Simulation summary

Sc4Bi3Se in Cmmm by r²SCAN, with independent particles -> imaginary part of the film's refractive index at 248 nm 2.03, index of refraction of the film at 248 nm 1.99
Heusler MgPd2In by r²SCAN, with independent particles -> imaginary part of the film's refractive index at 248 nm 1.85, index of refraction of the film at 248 nm 1.47
KFeO2 in I-42d by r²SCAN with the gap of HSE06, with independent particles -> imaginary part of the film's refractive index at 248 nm 0.59, index of refraction of the film at 248 nm 2.58
alpha-vanadium oxysulfate by r²SCAN+U with the gap of HSE06, with independent particles -> imaginary part of the film's refractive index at 248 nm 0.01, index of refraction of the film at 248 nm 2.08